Calculated properties

With PBEsol, we obtain for monoclinic AlO₆ScY₂ (C2/m, no. 12) a lowest Γ-point phonon frequency excluding acoustic modes (imaginary reported as negative) of 34.49 1/cm, a mean clamped-ion dielectric constant of 4.548 and a long-wavelength index of refraction (isotropic average) of 2.132.
With r2SCAN, we obtain for rhombohedral Co₃Ni₃Ru (R3m, no. 160) (biaxial ε∥ = +1.5%, (0001) plane) (remark: doubtful: the average over energy may be far from the value at the Fermi level itself, and can even change the other way) a DOS within ~0.2 eV of EF of 1.129 states/eV per atom.
With PBEsol, we obtain for trigonal Cd₄S₂SeTe (P3m1, no. 156) a cell volume per atom of 28 A^3/atom.
With vdW-DF3-opt1, we obtain for La6InPb2 (P-62m) a DOS within ~0.2 eV of EF of 1.533 states/eV per atom.
With TASK, we obtain for CsReCl6 (R-3m) a theoretical energy gap of 0.0 eV.
Calculations on tetragonal Ba₂OSn₂Y₂ (I4/mmm, no. 139) (constrained to the Ba₂Y₂Ge₂O lattice) with r2SCAN0 yield a theoretical minimum direct band gap of 0.348 eV.
Calculations on Ga3PAs2 (Immm) with HSE06 yield a theoretical energy gap of 0.0 eV.
Calculations on orthorhombic Cr₅Ni₃ (Cmmm, no. 65) with MEAM (force field) (remark: doubtful: it relaxed to a cell whose proportions differ from the given one's by over 8%) yield a polycrystalline shear modulus in the Voigt-Reuss-Hill approximation of 57.39 GPa, a Young's modulus (Voigt–Reuss–Hill average) of 156.3 GPa, a νH of 0.362, a longitudinal sound velocity vl (polycrystalline) of 5.827 km/s, a polycrystalline transverse sound velocity of 2.710 km/s and a Debye temperature from elastic constants of 401.6 K.
Calculations on Mn3MoO6 (R-3) with PBEsol yield an optical constant n at 193 nm of 1.789.
Calculations on cubic Ba₂O₆SnTi (Fm-3m, no. 225) (biaxial ε∥ = -1.5%, (001) plane) with PBEsol yield a cell volume per atom of 13 A^3/atom.
Calculations on Hg3BeS2Se2 (Cmm2) with r2SCAN yield a Debye temperature from elastic constants of 195.6 K.
Calculations on hexagonal manganese sulfide (MnS) (P6₃mc, no. 186) (constrained to the MgS lattice) with LDA+SOC yield a total magnetic moment per atom of 2.4 μ_B/atom.
Calculations on trigonal H₆MgSr₂ (P-3m1, no. 164) with mBEEF (remark: doubtful) yield an electron band mass of 0.45 m_e.
With SOGGA, we obtain for tetragonal CCuMnSc₂ (P4/mmm, no. 123) (remark: not the ground state) a DOS within ~0.2 eV of EF of 0.923 states/eV per atom, a degree of spin polarisation around EF of -49.53 %, a maximum atom-resolved spin moment of 1.557 μB, a MAE density (easy axis if positive) of -0.687 MJ/m³ and an orbital moment of the most magnetic element of 0.023 μB.
With HSE06, we obtain for rhombohedral Cl₆KNaSr₂ (R3, no. 146) (remark: doubtful) a mh* (harmonic average over directions) of 2.263 m_e.
Calculations on tetragonal CrNRu₂Zn (P4/mmm, no. 123) with PBEsol (remark: doubtful) yield a polycrystalline transverse sound velocity of 3.763 km/s and a Debye temperature from elastic constants of 544.7 K.
Calculations on tetragonal ordered RuIn₀.₂Al₀.₈ (P4/mmm, no. 123) with BLYP yield a DOS within ~0.2 eV of EF of 0.861 states/eV per atom.
With HSE06+D3, we obtain for monoclinic C₄H₁₀Cl₂N₁₀Zn (C2/c, no. 15) a shortest Cl–X distance (X in the first shell) of 2.276 Å and a d_max from Cl to its first coordination shell of 2.637 Å.
Calculations on CdHgSTe (P3m1) with PBEsol (remark: without LO-TO splitting) yield an ω_max(Γ) of 240 1/cm.
With PET-OMat-S (machine-learned potential), we obtain for delafossite LaCuO2 (R-3m) (-0.8% biaxial strain in the (10-10) plane) an elastic strain energy of 1.438 meV per atom and an avg. in-plane stress (+ = tension) of -1.591 GPa.
With PET-OMat-S (machine-learned potential), we obtain for HfZrSiSe6 (P3m1) a ΔHf of -0.6 eV per atom.
With MACE-MPA-0 (machine-learned potential), we obtain for orthorhombic BaCa₂Pb (Cmcm, no. 63) (remark: doubtful: it relaxed to a cell whose proportions differ from the given one's by over 8%) a lowest Γ-point phonon frequency excluding acoustic modes (imaginary reported as negative) of 37.29 1/cm.
With HSE06, we obtain for tetragonal BaO₆Sb₄ (P4/mmm, no. 123) (constrained to the BaV₄O₆ lattice) a DOS within ~0.4 eV of EF of 0.134 states/eV per atom.
Calculations on trigonal Co₃Fe₂Sn (P-3m1, no. 164) with MACE-MPA-0 (machine-learned potential) yield a ΔHf of 0.0 eV per atom.